1. wurtzite BeO (P6_3mc, No. 186), C diffusing interstitially, path: the lowest for long-range travel, charge -2: DFT-HSE06 (remark: a rival form or path lies close; not checked against measurements) pressure derivative of the migration barrier, dE_m/dP 0.9 Å³, dE_m/dε for in-plane biaxial strain, (001) plane (ε > 0 in tension) 27 meV/%, min. dE_m/dε over orientations (uniaxial stress ∥ [100], tensile ε > 0) -73 meV/%, max. dE_m/dε over orientations (uniaxial stress ∥ [100], tensile ε > 0) 135 meV/%
2. LaCl3(10-10), top La atom (originally bonded to 8 Cl) carrying 1 NH3, 1.96 nm² cell: r2SCAN+rVV10 QTAIM charge of the La atom 2.15 e, total Bader charge of the ligands 0.08 e, outward displacement of the La atom 0.13 Å, length of the shortest bond between La and a surface atom 2.93 Å, N_b(La–surface), remaining 8
3. P-for-Ni substitution at the coincidence-type interphase boundary between (110)-oriented NiAl and (0001)-oriented Ru, one solute atom per 0.93 nm², matched at 8:15 surface cells, rotated by 30°, Ru strained by -0.2% and -2.2%: DFT-PBEsol (remark: the same calculation in r2SCAN missed its lab check; an idealized interface, with no sites tried inside the Ru; the conductor would break within itself first) change in ideal work of separation per segregant atom, Rice-Wang thermodynamic model, segregant on the NiAl fracture surface (negative if embrittling) 0.38 eV
4. *SiCl2I2 → *SiClI2 + *Cl on t-MoSi2(112) (tetragonal phase, Si-terminated): optB88-vdW//rev-vdW-DF2 (remark: the same calculation in rev-vdW-DF2 missed its lab check; the path may rise further; the barrier may be far too high, as the path may not begin at the reactant's lowest pose; only an estimate, as no saddle converged) E_TS relative to the gas-phase reactant -0.64 eV
5. SiOCN (amorphous, 11 at% H, model formula Si40O40N18C10H14), reaction Si-O + NH3 → Si-NH2 + H-O of one molecule with one Si-O bond, at the bond with the lowest transition state found: rev-vdW-DF2 on r2SCAN+rVV10 geometries (remark: barely checked against measurements; the glass is a bond-switching model; probably about 0.2 eV too low, to judge by coupled cluster on molecules) E_act with respect to the molecule's most favorable state next to the bond 0.80 eV
6. Al3Zr (I4/mmm), off-center H on Al's site, the 4e Al site, D023 structure: PBEsol + defect scattering theory (remark: not checked against measurements) orientationally averaged specific residual resistivity (dilute limit) 12.7 μΩ cm per at.%
7. HfO2(001) (monoclinic, clean surface), ordered monolayer of the thiol C2H6S (R-SH → RS* + H*, R = ethyl, H* on a surface anion), 3.79 molecules per nm², 1 per cell: BEEF-vdW on rev-vdW-DF2 geometries (remark: not checked against measurements) reaction energy per molecule relative to the uncoated surface and gas-phase molecules (negative = favorable) -0.99 eV
8. fluorinated monoclinic ZrO2(001), with 7.5 bridging F per nm², surface F atom (bonded to 2 Zr; level with the surface's top heavy atom; one of 4 alike): PBEsol ΔSCF on r2SCAN+rVV10 geometries (remark: its lab check passed, but had no case like this) F 1s ionization potential (IP, relative to vacuum, aligned to one experimental line) 690.57 eV
9. cubic BAs (F-43m), interstitial Ta: DFT-HSE06 shortest Ta–B separation, defect charge +2 2.10 Å, shortest Ta–B separation, defect charge +1 2.11 Å, shortest Ta–B separation, defect charge 0 2.11 Å, shortest Ta–B separation, defect charge -1 2.12 Å
10. the aqueous cleavage of the Hf-N bond of Hf(NH2)3-NHHf(NH2)3 (a cluster model of a nitrogen-rich nitride of Hf) by HF, 3 further explicit waters, etchant at 1 mol/L, a path on which the metal first binds the new group: ωB97M-V/SMD//B3LYP-D4 (remark: this method missed its lab check; the metal has fewer neighbors than in many solids, so may react far more easily than its film; the metal may hold too few waters; ωB97M-V's barriers on metals are below measured ones; forms with a further bridge, which can be much lower, were left out) effective activation Gibbs energy at 25 °C (maximum rise above the lowest preceding minimum, reactants and off-path minima included) 48.2 kJ/mol, log10 of the reaction rate per bond in 1/s from the Eyring equation at 25 °C with 1 M etchant 4.3
11. Mo(110), with half a layer of O in threefold hollows (2×1), C atom (in C8H10O2Ru; bonded to O and Ru, and to 3 Mo of the surface) of reacted tricarbonyl(2,3-dimethylbutadiene)ruthenium (split into C8H10O2Ru (on Mo and O) and CO (on Mo)), coverage 0.89 per nm²: RPBE ΔSCF on r2SCAN+rVV10 geometries (remark: its lab check passed, but had no case like this; other products may be lower) C 1s binding energy (referenced to the Fermi level, calibrated to one measured line) 284.98 eV
12. the first transition state in the aqueous cleavage of the Si-O bond of Si(OH)F2-OSiH3 (a cluster model of SiO2) by HF2⁻ with NH4⁺, 3 further explicit waters, etchant at 1 mol/L, its parts already together, associative path; at this point: Si-F forms: ωB97M-V/SMD//B3LYP-D4 Si–O(leaving group) Wiberg bond index 0.73, IAO charge on the central Si atom 2.00 e, IAO partial charge of the leaving oxygen atom -1.02 e, Wiberg bond order of the Si–F bond being formed 0.23
13. gaseous ZnCpCl, name: chloro(cyclopentadienyl)zinc: binary-encounter-Bethe (BEB) theory on Hartree-Fock orbitals with an ωB97M-V threshold (remark: not checked against measurements) electron-impact TICS at 10 eV 0.275 Å², electron-impact TICS at 12 eV 0.985 Å², electron-impact TICS at 15 eV 2.65 Å², electron-impact TICS at 20 eV 5.88 Å², electron-impact TICS at 30 eV 10.7 Å², electron-impact TICS at 50 eV 14.8 Å²
14. substitutional S on the Sc site at the Σ5 (310)[001] symmetric tilt grain boundary in L1₂-ordered Al3Sc, substituting on the most compressed Sc site, one solute atom per 1.06 nm²: DFT-r2SCAN (remark: not checked against measurements; the solute relaxes over 1 Å off that site) energy change on moving the solute from a substitutional site in bulk Al3Sc to the segregation site -0.07 eV
15. Ta(HF)(NH) adsorbed on N-terminated ε-TaN(10-11): r2SCAN+rVV10//rev-vdW-DF2 (remark: the same calculation in rev-vdW-DF2 missed its lab check; some starts fell apart, so it may be short-lived) E_f (vs. Ta(s), HF(g), NH3(g), H2(g)) -1.27 eV
16. gas-phase dissociative ionization e⁻ + InMe(OMe) → InMe⁺ + OCH3 + 2 e⁻: PBE0-D3(BJ)//ωB97X-D3(BJ) (remark: not checked against measurements) E_th (thermochemical, 0 K) 9.05 eV
17. gallium zinc oxide (amorphous, 1 Ga per 2 Zn), Zn atom (neighbours O at 1.91, 1.95, 2.20 and 2.27 Å; nearest metal Zn at 3.15 Å; 2.1 Å from the defect) at an O vacancy (charge +1; the missing O was bonded to 4 Zn; nearest metals Zn at 1.7 Å, Zn at 2.1 Å, Zn at 2.1 Å, Zn at 2.6 Å and Zn at 3.2 Å): DFT-r2SCAN (remark: a learned potential made the glass; this form is never the stable one in HSE06) s-orbital spin population in the atom's PAW sphere 0.028 electrons, p-orbital spin population in the atom's PAW sphere 0.022 electrons, d-projected spin population within the atomic PAW sphere 0.005 electrons
18. amorphous SiO2 with 4.1 OH per nm², reaction Mo(CO)6 → Mo(CO)5* + CO at a full inhibitor layer of bis(dimethylamino)dimethylsilane (bound by SiMe2(NMe2)2 + H* → SiC4H12N* + C2H7N; 2.1 per nm²), 1.45 nm² cell: r2SCAN+rVV10 (remark: one patch of a glass that a learned potential made; the slab has a lower form) transition-state Mo–O distance (reacting atoms) 2.98 Å, transition-state Mo–C distance (reacting atoms) 3.04 Å
19. amorphous InGaZnO_x (In/Ga/Zn molar ratio 5/1/6), O atom (bonded to 1 In, 1 Ga and 1 Zn; 2.50 Å from the defect) at an O vacancy holding one H (charge -1; as H on metal; the missing O was bonded to 1 In, 1 Ga and 1 Zn; nearest metals Ga at 1.6 Å, In at 2.2 Å, Zn at 2.9 Å, In at 3.3 Å and In at 3.5 Å): HSE06 on r2SCAN geometries (remark: such values missed their lab check; a learned potential made the glass; it may ionize in a larger cell; metals trap two of the electrons, and in HSE06 such forms are almost never as stable as charge +1) ¹⁷O quadrupolar coupling constant C_Q 5.19 MHz
20. aniline adsorbed on bare RuO2(110), coverage 0.85 per nm², intact: r2SCAN+rVV10 (remark: the slab's magnetism is unchecked; the slab's magnetism is probably much exaggerated) q_ads (Bader, net) 0.30 e, Φ(with adsorbate) − Φ(without adsorbate) -1.00 eV, adsorbate spin magnetic moment from Hirshfeld partitioning (absolute value) 0.02 μ_B
21. chlorine-terminated Ge(001)-2×1 surface, neutral In atom on Ge's site, 1.28 nm² cell: r2SCAN+rVV10 d_avg of the In–host bonds with In in atomic layer 6 2.56 Å, mean length of the In atom's bonds to the host (in the ninth atomic layer) 2.56 Å, mean length of the In atom's bonds to the host (in the top atomic layer, without that site's Cl) 2.61 Å
22. (0001) face of hexagonal-phase La2O3 after hydroxylation, with OH at an areal density of 10.0 nm⁻², adsorbed product of the step O-H* + ZrCp(NMe2)3 → O-Zr(C5H5)(NMe2)2* + HNMe2, coverage 0.83 per nm²: r2SCAN on r2SCAN+rVV10 geometries (remark: one of several forms of this termination; the surface is metastable, as it has a lower form; the product may have lower forms) vacuum-level shift upon adsorption (vs. the adsorbate-free surface) 0.60 eV
23. clean Cu(111), reaction HfCp(NMe2)3 → C11H22HfN3* + H* (by C-H scission; HfCp(NMe2)3 = (cyclopentadienyl)tris(dimethylamido)hafnium) at a full inhibitor layer of methanethiol (bound by MeSH → CH3S* + ½ H2; 6.1 per nm²), 1.48 nm² cell, gas at 10 Pa: transition-state theory on r2SCAN+rVV10 (remark: not checked against measurements; other bonds change too; the inhibitors move aside, over an unknown barrier; with estimated vibrations) log10(k_rev/s⁻¹) at 250 °C 4.8
24. amorphous InGaZnO_x (In/Ga/Zn molar ratio 3/1/2), In atom (bonded to 5 O at 2.04 to 2.23 Å), defect-free, quenched sample 3: HSE06 on r2SCAN geometries (remark: such values missed their lab check, which had only other elements; a learned potential made the glass) C_Q(¹¹⁵In) 394 MHz
25. process BClI2(g) + e⁻ → BI2(g) + Cl⁺(g) + 2e⁻: ωB97M-V//ωB97X-D3(BJ) (remark: not checked against measurements) E_th (thermochemical, 0 K) 18.04 eV
26. reaction OsO2Cl2(g) → OsO2Cl(g) + Cl(g): B2GP-PLYP-D3(BJ)//ωB97X-D3(BJ) (remark: not checked against measurements) 0 K bond dissociation energy 2.57 eV
27. pair of neutral I and Xe atoms in vacuum, lowest electronic state found, spin-unrestricted: scalar-relativistic PBE0 (remark: unlike r2SCAN's) number of excess majority-spin electrons at a distance of 0.6 Å 3
28. hydroxylated (001) face of anatase-phase TiO2 bearing 4.7 terminal OH groups per square nanometer, surface O atom (bonded to 3 Ti; 3.5 Å below the surface's top heavy atom): r2SCAN+rVV10 (remark: the real surface's full reconstruction is left out) distance from O to its nearest bonded Ti neighbour 1.93 Å, longest O–Ti bond length 2.03 Å
29. substitutional W on the In site near the amorphous Al2O3/bixbyite In2O3(001) interface, 3.7 Å into the bixbyite In2O3 from interface 1: TASK (remark: one site in one model; shallow levels aren't counted) lowest-energy charge state when the Fermi level lies at the valence band edge of bixbyite In2O3 3 e, energetically favored defect charge for a Fermi energy at the bottom of the bixbyite In2O3 conduction band 2 e
30. indium zinc oxide (amorphous, 5 In per 1 Zn), O atom (bonded to 4 In; 3.12 Å from the defect) at interstitial H (charge -1; as a hydroxyl; nearest metals In at 2.5 Å, In at 2.6 Å, In at 2.6 Å, In at 2.7 Å and In at 3.0 Å): DFT-r2SCAN (remark: not checked against measurements; a learned potential made the glass; it may ionize in a larger cell; metals trap two of the electrons, and in HSE06 such forms are almost never as stable as charge +1; includes a lasting rearrangement of the glass; without the cell's charged background, about 0.2 eV higher per unit of positive charge; with the core hole its sign may differ) initial-state O 1s core-level binding energy shift relative to the O average in the defect-free film 0.19 eV, O 1s binding energy shift in the initial-state approximation, relative to the same atom without the defect -0.23 eV
31. Ba-substituted perovskite SrTiO3 (1 Ba on Sr sites per 4 formula units), (111) film at +2% biaxial strain, space group Pm, pseudocubic axes a ≤ b ≤ c: DFT-PBEsol (remark: the same calculation in r2SCAN+rVV10 missed its lab check; for one orientation of the dopants; the cell is polar, so this may be a frozen ferroelectric's response; r2SCAN+rVV10 missed a lab check of how strain shifts anatase's soft mode; omits the quantum motion that keeps real SrTiO3 non-polar) soft TO mode frequency for E ∥ a 116 cm-1, soft TO mode frequency for E ∥ b 84 cm-1, soft-mode frequency along the c axis 84 cm-1, soft-mode fraction of the ionic dielectric tensor component ε_ion,aa 0.15, Δε_soft/ε_ion along b 0.21, Δε_soft/ε_ion along c 0.21
32. clean RuAl(110) slab, surface Al atom (bonded to 6 Ru and 3 Al, and to O of the adsorbate; 0.1 Å above the adsorbate-free surface's top heavy atom) beside reacted Si(OEt)4 (split into C6H15O3Si (on Al and Ru) and C2H5O (on Al and Ru)), coverage 1.00 per nm²: r2SCAN ΔSCF on r2SCAN+rVV10 geometries (remark: its lab check passed, but had no case like this; its calibration, in a metal, may not carry over; other products may be lower) Al 2p3/2 binding energy (referenced to the Fermi level, calibrated to one measured line) 72.17 eV